Computed values

GFN1-xTB (tight binding) gives ordered Si0.5Ge0.5 (space group C2/m) ((100) biaxial strain, ε = +1.5%) a volume of 23.6 Å³ per atom.

DFT (PBEsol) predicts that TlCuSnN2 (space group P-4m2) has a volume of 17.6 Å³ per atom.